Computed values

Formula	Space group	Functional	Surface oxygen vacancy formation energy [eV]
O9P2SiV	P4/ncc	r2SCAN+U	2.39